DFT results

Experimentally, YNiO3 (phase not stated) has an ordered moment of 1.4 μB (for Ni, Ni2+ site, expanded octahedra, neutron diffraction). With r²SCAN+rVV10, we obtain for YNiO3 in Pnma an electronic density of states near the Fermi level (within about 0.4 eV) of 0.127 states/eV per atom, a spin polarization around the Fermi energy of 98.79 % and a maximum local spin moment of 0.966 μ_B.
Calculations on cubic MoTiV₂ in F4̄3m with AM05 yield an electronic density of states near the Fermi level (within about 0.4 eV) of 1.613 states/eV per atom.